Formula, System, Functional, Remark, Result
"disordered RuO2 layer on Ru(0001), with 3.8 OH per nm² (a model of ruthenium's native oxide)", "reaction O-H* + Ru(EtCp)2 → O-Ru(EtCp)* + EtCpH (Ru(EtCp)2 = bis(ethylcyclopentadienyl)ruthenium) at a full inhibitor layer of pyridine (bound by pyridine → pyridine*; 1.9 per nm²), less one molecule per cell,, 1.57 nm² cell, gas at 10 Pa", transition-state theory on r²SCAN+rVV10, not checked against measurements; one patch of a glass that a learned potential made; with estimated vibrations, log10 of the prefactor of the reaction from the adsorbed state in s⁻¹ (250 °C) 12.6; log10 of the rate constant of the reaction from the adsorbed state in s⁻¹ (250 °C) -4.0
clean tungsten (110) surface, "reaction HfCl4 → HfCl3* + Cl* at a full inhibitor layer of hexanethiol (bound by HexSH → C6H13S* + ½ H2; 6.1 per nm²), less one molecule per cell,, supercell area 1.48 nm², p_gas = 10 Pa", transition-state theory on r²SCAN+rVV10, "not checked against measurements; from a constrained structure, not a true saddle; the inhibitors move aside, over an unknown barrier; the reference layer relaxed to a lower form; the top may be a constrained point on the way into the layer; the top of the way in, as none of the reaction's own was located; with estimated vibrations", log10 of the prefactor of the reaction from the adsorbed state in s⁻¹ (250 °C) 11.6